Within HSE06 hybrid DFT, Mg2Pt2ZnIn (space group No. 115) (at 2 GPa) is found to have an electronic density of states near the Fermi level (within about 0.2 eV) of 0.325 states/eV per atom.